Calculated properties

When a neutral missing Al atom (V<sub>Al</sub>) (next to 1 Al) in Ca<sub>5</sub>Al<sub>4</sub> (C2/m) (36-atom cell, Al-rich) is calculated with PBEsol, the formation enthalpy is 0.72 eV.
We ran r²SCAN+D3(BJ) on a neutral Se vacancy (site 3 of 3) in Zr2TiSe6 (P-3m1) (36-atom cell, from the pure elements) and found that its formation enthalpy is 3.81 eV.
When the neutral oxygen vacancy (V(O)) (next to 2 Ga and 1 W) in WMnGa2O8 (Cmmm) (24-atom supercell, referenced to the pure elements) is calculated with r²SCAN+rVV10 (remark: doubtful: it includes the strain energy of another functional's geometry), the formation enthalpy is 4.21 eV.
We ran r2SCAN on a neutral missing Hf atom (V<sub>Hf</sub>) (site 1 of 2) in TiHf<sub>2</sub>NbO<sub>8</sub> (P1) (36-atom cell, from the pure elements) (remark: doubtful: it includes the strain energy of another functional's geometry) and found that its formation enthalpy is 7.32 eV.
We ran OFR2 on a neutral Pd antisite on the In site (Pd<sub>In</sub>) in La<sub>3</sub>Pd<sub>2</sub>CuIn<sub>3</sub> (P31m) (27-atom cell, from the pure elements) (remark: doubtful: it includes the strain energy of another functional's geometry) and found that its formation enthalpy is 0.37 eV.
When a neutral aluminum-on-indium antisite (Al(In)) in Al4GaInSb6 (Pm) (48-atom supercell, referenced to the pure elements) is calculated with PET-OMat-S+D3(BJ) (machine-learned potential), the formation enthalpy is -0.14 eV.
When a neutral missing Cu atom (V<sub>Cu</sub>) (next to 3 Ag, 5 Co and 4 Cu) in Co<sub>3</sub>Ag<sub>2</sub>Cu<sub>3</sub> (Cm) (24-atom cell, from the pure elements) is calculated with HSE06 (remark: doubtful: it includes the strain energy of another functional's geometry), the formation enthalpy is 0.20 eV.
When a neutral C vacancy in Hf2Nb2CN3 (P4/mmm) (32-atom cell, from the pure elements) is calculated with HSE06 (remark: doubtful: it includes the strain energy of another functional's geometry), the formation enthalpy is 0.41 eV.
When the neutral Ag self-interstitial (Ag<sub>i</sub>) in Ca<sub>5</sub>Ag (C2/m) (36-atom cell, Ag-rich) is calculated with r2SCAN, the formation enthalpy is -0.34 eV.
We ran r2SCAN on a neutral missing Fe atom (V<sub>Fe</sub>) in SrFe<sub>2</sub>PAs (I4mm) (25-atom cell, from the pure elements) and found that its formation enthalpy is 0.55 eV.
When a neutral Pd antisite on the Sn site (Pd<sub>Sn</sub>) in a sheet of Pd<sub>5</sub>SnTe<sub>2</sub> (32-atom cell, from the pure elements) is calculated with PBEsol (remark: doubtful), the formation enthalpy is 2.27 eV.
We ran HSE06 on a neutral H interstitial defect (H<sub>i</sub>) in ordered Cd<sub>0.2</sub>Zn<sub>0.8</sub>S (Cm) (30-atom cell, from the pure elements) (remark: doubtful: it includes the strain energy of another functional's geometry) and found that its formation enthalpy is 2.62 eV.
We ran HSE06 on a neutral missing Sb atom (V<sub>Sb</sub>) (site 1 of 3) in ordered GaAs<sub>0.125</sub>Sb<sub>0.875</sub> (P2) (32-atom cell, from the pure elements) (remark: doubtful: it includes the strain energy of another functional's geometry) and found that its formation enthalpy is 3.60 eV.
We ran LDA on a neutral Mn antisite on the Pt site (Mn<sub>Pt</sub>) (site 1 of 4) in Sc<sub>2</sub>MnPt<sub>9</sub> (P4/mmm) (24-atom cell, from the pure elements) (remark: doubtful: it includes the strain energy of another functional's geometry) and found that its formation enthalpy is 0.71 eV.
When a neutral missing S atom (V<sub>S</sub>) (site 7 of 8) in a sheet of SnTiNb<sub>2</sub>S<sub>8</sub> (36-atom cell, from the pure elements) is calculated with r2SCAN, the formation enthalpy is 1.70 eV.
We ran PBEsol on the neutral F self-interstitial (F<sub>i</sub>) in CsSc<sub>2</sub>F<sub>7</sub> (Cmmm) (30-atom cell, from the pure elements) and found that its formation enthalpy is 0.51 eV.